Task: estimate the DFT (r2SCAN) result for an isolated [100] wire in vacuum, 0.79 nm in diameter, of cubic Mo₃Al (Pm3̄n) (16 atoms/cell, cell formula Al₄Mo₁₂) (remark: magnetic here, unlike the bulk, perhaps spuriously).
Answer: mean bond-length relaxation (d_relaxed − d_ideal)/d_ideal from the ideal cut -2.9 % and maximum internuclear distance across the wire 6.4 angstrom

Q: What does DFT (r2SCAN) give for an O atom (bonded to 1 In, 1 Ga and 2 Zn at 1.87 to 2.24 Å) in amorphous InGaZnO₄ quenched at 3 K/ps (defect-free quenched configuration #2) (remark: such values missed their lab check; a learned potential made the glass)?
A: The C_Q(¹⁷O) is -2.97 MHz and the electric field gradient asymmetry parameter is 0.88.

Q: What does B2GP-PLYP-D3(BJ)//ωB97X-D3(BJ) give for the gas-phase negative-ion formation process IBr + e⁻ → Br⁻ + I (remark: not checked against measurements)?
A: The thermodynamic threshold energy at 0 K is -1.59 eV.

Q: What does scalar-relativistic MP2 give for the Mg–Sc pair (neutral atoms, isolated) (lowest-energy state found, with respect to the isolated atoms) (remark: not checked against measurements; less sure, as one determinant describes the pair poorly)?
A: The pair potential V(r) at r = 1 Å is 72.32 eV, the pair potential V(r) at r = 1.1 Å is 49.41 eV, the pair potential V(r) at r = 2.4 Å is 1.542 eV, the pair potential V(r) at r = 2.6 Å is 1.276 eV and the pair potential V(r) at r = 2.8 Å is 0.724 eV.

Task: estimate the transition-state theory on HSE06-D3(BJ)//r²SCAN+rVV10 result for the reaction O-H* + MoO2Cl2 → O-MoO2Cl* + HCl (first ligand exchange) on anatase TiO₂(001) surface hydroxylated with 4.7 singly coordinated (terminal) OH per nm² (surface cell area 1.28 nm²) (remark: r2SCAN+rVV10 missed its lab check on barriers; the products lie above the transition state).
Answer: base-10 logarithm of the per-site rate (s⁻¹, per free site) of barrier crossing from the gas at 1 Torr and 200 °C 4.5, base-10 logarithm of the per-site rate (s⁻¹, per free site) of barrier crossing from the gas at 1 Torr and 300 °C 3.6 and base-10 logarithm of the per-site rate (s⁻¹, per free site) of barrier crossing from the gas at 1 Torr and 400 °C 3.0

Q: What does DFT (r2SCAN) give for an O atom (neighbours Ga at 1.83 Å (which has 4 O), Zn at 2.06 Å (4 O), In at 2.14 Å (5 O), Zn at 2.16 Å (5 O); 2.58 Å from the defect) at an O vacancy (charge +2; the missing O was bonded to 2 In and 1 Ga; nearest metals In at 2.2 Å, Ga at 2.3 Å, In at 2.6 Å, In at 3.0 Å and Ga at 3.4 Å) in amorphous 3:2:1 indium-gallium-zinc oxide (remark: not checked against measurements; a learned potential made the glass; without the cell's charged background, about 0.2 eV higher per unit of positive charge; with the core hole its sign may differ)?
A: The initial-state O 1s core-level binding energy shift relative to the O average in the defect-free film is 0.55 eV and the initial-state contribution to the O 1s binding energy shift, referenced to the same atom with no defect present is 0.63 eV.

Task: estimate the r²SCAN+rVV10 result for a free-standing (001) film of 6 cation layers cut from polar orthorhombic (Pca21) HfO2 (polar axis c, with 4 H2O taken up on each face per 26 Å² cell, faces named by its polarization as cut) (remark: not checked against measurements; the film left that phase as it relaxed, and what it became depends on the search).
Answer: mean bond distance from O to its 3 nearest-neighbor cations at the surface the polarization points away from 2.07 angstrom, mean Bader charge qB of oxygen with 3 cation neighbours at the negatively polarised face -1.29 e, mean distance from OH to its 2 neighboring cations at the surface with negative polarization charge 2.17 angstrom, average Bader charge of OH coordinated to 2 cations on the negatively polarized surface -0.69 e and mean Bader charge of H2O bound to no cations (at the polarization's negative face) 0.00 e

Task: estimate the ωB97M-V//r²SCAN+rVV10 result for the reaction Hf-O-H* + SiMe3(NMe2) → Hf-O-SiMe3* + HNMe2 (next cycle's ligand exchange; following O-H* + HfCl4 → O-HfCl3* + HCl and then O-HfCl3* + H2O → O-HfCl2(OH)* + HCl and then O-HfCl2(OH)* + H2O → O-HfCl(OH)2* + HCl and then O-HfCl(OH)2* + H2O → O-Hf(OH)3* + HCl; the grafted Hf is bonded to one O and one OH of the surface) on α-cristobalite SiO₂(101) with single silanols (one OH per surface Si) at 4.9 per nm² (surface cell area 1.63 nm²) (remark: r2SCAN+rVV10 missed its lab check on barriers; the barrier may be largely the molecule's release from another site).
Answer: forward reaction barrier from the adsorbed state 0.81 eV, transition-state energy relative to the separated reactants -0.24 eV, backward barrier from the adsorbed products 1.13 eV and overall barrier height, largest energy difference between any state and a later, higher one, counting desorption 0.81 eV